We ran PET-OMat-S (machine-learned potential) on TiV$_{3}$O$_{8}$ in Immm and found that its energy of mixing from VO2 and TiO2 in the P42/mnm structure is 10.41 meV/atom.